First-principles data

rev-vdW-DF2 run on ordered SnS₀.₂₅Se₀.₂₅Te₁.₅ in Pm, cell parameters taken from Mo₄SSeTe₆ (remark: doubtful: the cells may differ in a second way, such as a distortion that only some of them made, so their differences needn't come from the stated change) finished: density of states within about 0.4 eV of the Fermi level = 0.573 states/eV per atom
PBE run on LuFe6Ge3Si3 in P-6m2, no spin (remark: doubtful) finished: density of states within about 0.4 eV of the Fermi level = 1.254 states/eV per atom
PBE run on HfZrNb2O8 in Pmm2, +0.75% biaxial strain in the (001) plane (remark: doubtful: the average over energy may be far from the value at the Fermi level itself, and can even change the other way) finished: density of states within about 0.4 eV of the Fermi level = 0.510 states/eV per atom
PBEsol run on Al₈Cu₂NiTi in P422, (110) biaxial strain, ε = +1.2% finished: density of states within about 0.4 eV of the Fermi level = 0.448 states/eV per atom, energy relative to the unstrained cell = 1.611 meV/atom, mean in-plane stress, positive in tension = 1.524 GPa